Calculated properties

Formula & Space group & Case & Method & Remark & γ_surf [J/m^2] \\
\hline
orthorhombic MgHg2Se3 & Imm2, no. 44 & (100) surface, 6.5 Å film & DFT-LDA & doubtful: it includes the strain energy of another functional's geometry & 0.40 \\